DFT results

1. lithium scandium hafnium oxide LiScHfO4 in I-4m2, tetragonal: the learned potential PET-MAD, at its own relaxed structure and not DFT's volume after relaxation with a machine learning potential 11.90 A^3/atom, E_f (MLIP energies, MLIP-relaxed geometries) -3.463 eV/atom, energy relative to competing phases from a machine-learning potential at its own optimized geometries 41 meV per atom
2. praseodymium magnesium oxide Pr2MgO4 in Pbam, orthorhombic: HSE06 (remark: 4f levels left out) calculated Eg^dir 3.71 eV
3. Cs2MoO2S2 in C2/c, monoclinic: r2SCAN+rVV10 formation energy from the elements -1.76 eV/atom
4. Ba3(BO3)2 (barium orthoborate) in R-3c, rhombohedral: r2SCAN total magnetic moment per atom 0.00 μB/atom